[DFT-r2SCAN] L12 Fe3Pt (Pm-3m) (remark: doubtful: it includes the strain energy of another functional's geometry): relative energy E_rel (reference: P2/m structure) = 7.69 meV per atom